First-principles data

## diamond cubic silicon, complex formed by a carbon interstitial defect and a carbon interstitial defect, charge -1, spin 1/2, about Cs symmetry, nucleus: Si with 1 C at 1.79 Å and 3 Si at 2.33 to 2.38 Å, 1.79 Å from the atom with the most spin
PBEsol on HSE06 geometries results
remark: the isotropic part lacks core polarization
isotropic ²⁹Si hyperfine coupling a: 14.3 MHz
axial ²⁹Si hyperfine coupling b (A∥ = a + 2b): 0.87 MHz

## amorphous InGaZnO4 with a low mass density of 5.24 g cm⁻³, O atom (bonded to 4 In at 2.16 to 2.23 Å), defect-free, quenched sample 8
LAK on r2SCAN geometries results
remark: such values missed their lab check; a learned potential made the glass
quadrupole coupling C_Q of ¹⁷O: 1.69 MHz

## sapphire (alumina), iron at the aluminum position, charge -1, spin 2, about C1 symmetry, nucleus: Fe with 6 O at 1.95 to 2.16 Å, part of the defect and with the most spin
DFT-HSE06 results
remark: transition-metal guests' couplings missed their lab check; the orbital term is left out, and may be large
isotropic ⁵⁷Fe hyperfine coupling a: -20.4 MHz
axial ⁵⁷Fe hyperfine coupling b (A∥ = a + 2b): 5.83 MHz

## rutile titanium dioxide, iridium at the titanium position
DD-RSH-CAM results
distance from the Ir atom to its nearest neighbour, O (charge +3): 1.88 Å
displacement of the Ir atom from the lattice site (charge +3): 0.08 Å
distance from the Ir atom to its nearest neighbour, O (charge +2): 1.88 Å
displacement of the Ir atom from the lattice site (charge +2): 0.00 Å
distance from the Ir atom to its nearest neighbour, O (charge +1): 1.91 Å
displacement of the Ir atom from the lattice site (charge +1): 0.01 Å

## cubic diamond (carbon), substitutional titanium dopant, charge -1, spin 1/2, about D2d symmetry, nucleus: C with 4 C at 1.54 to 1.56 Å, 2.95 Å from the atom with the most spin, mean of 8 alike
DFT-HSE06 results
principal ¹³C hyperfine value (smallest in size): 1.86 MHz
principal ¹³C hyperfine value (middle in size): 2.05 MHz
principal ¹³C hyperfine value (largest in size): 4.00 MHz
core-polarization part of the isotropic ¹³C hyperfine coupling: 0.20 MHz

## gaseous SbEt, name: ethylantimony
B2GP-PLYP-D3(BJ)//ωB97X-D3(BJ) results
remark: not checked against measurements
vertical ionization energy: 7.85 eV
adiabatic ionization energy: 7.78 eV
vertical electron affinity: 0.92 eV
adiabatic electron affinity: 0.98 eV
anion vertical detachment energy: 0.96 eV

## RhAl [Pm-3m], Cl trapped at a vacancy of Rh, Cl next to 8 Al and 5 Rh
PBEsol on rescaled r2SCAN geometries results
remark: not checked against measurements; the small cell strains the interstitial, raising its energy
binding energy of interstitial Cl to the vacancy (positive if they attract, without zero-point energy): 4.37 eV
binding energy of interstitial Cl to the vacancy (positive if they attract, with zero-point energy from r2SCAN): 4.41 eV

## dissociation of adsorbed NHN into adsorbed NH and N on Ru(0001)
harmonic transition-state theory on r2SCAN+rVV10//rev-vdW-DF2 results
remark: the same calculation in rev-vdW-DF2 missed its lab check on barriers
log10 of the forward rate constant in s⁻¹ (200 °C): 6.9
log10 of the forward rate constant in s⁻¹ (300 °C): 8.0
log10 of the forward rate constant in s⁻¹ (400 °C): 8.8
log10 of the backward rate constant in s⁻¹ (300 °C, per site at unit coverages): -13.3